Simulation summary

## non-crystalline SiO2 with 4.1 surface OH per nm², reaction O-H* + O-SiMe2Cl* → (O)2SiMe2* + HCl (later ligand exchange; following O-H* + SiMe2Cl2 → O-SiMe2Cl* + HCl; the grafted Si is bonded to one O of the surface), lateral cell area of 1.45 nm²
transition-state theory on r2SCAN+rVV10 results
remark: this method missed its lab check on barriers; one patch of a glass that a learned potential made
lg(k/s⁻¹) at 100 °C: -5.8
lg(k/s⁻¹) at 200 °C: -2.2
lg(k/s⁻¹) at 300 °C: 0.2
lg(k/s⁻¹) at 400 °C: 1.9